DFT results

Task: estimate the GLLB-SC result for K4BeAs2 in R-3m.
Answer: electronic band gap (DFT, GLLB-SC) 3.10 eV

Task: estimate the GLLB-SC result for Suzuki phase Na6CdCl8.
Answer: electronic band gap (DFT, GLLB-SC) 7.08 eV